Calculated properties

formula, case, functional, remark, adsorbate-induced VL shift vs. the surface before adsorption [eV]
"silylated SiO₂ (α-cristobalite, (101) face) with 2.4 –OSi(CH₃)₃ and 2.4 residual OH per nm²", "reacted BH3 (turned into CH6B (with CH3 from the slab, on Si)), coverage = 0.61/nm2", r2SCAN on r2SCAN+rVV10 geometries, one of several forms of this termination; other products may be lower, -0.05